Computed values

We ran DFT (r2SCAN) on Ca2CdOsO6 (R3, #146) and found that its EFG V_zz (Os) is 17.9 ×10²¹ V/m², its η of the EFG at Os is 0.00, its size of the Os NMR quadrupolar coupling C_Q is 371 MHz and its highest pure quadrupole resonance frequency of osmium is 186 MHz.